Calculations on RaZnO2 (P3121) with TASK yield a computed TASK band gap indirectness (E_dir − Eg) of 0.04 eV. Calculations on trigonal AlSiCN (P3m1) with TASK yield a computed TASK band gap indirectness (E_dir − Eg) of 1.27 eV. Calculations on Ba2HfTiO6 (P4mm) with TASK yield a computed TASK band gap indirectness (E_dir − Eg) of 0.04 eV. With TASK, we obtain for B1 strontium oxide a computed TASK band gap indirectness (E_dir − Eg) of 0.08 eV.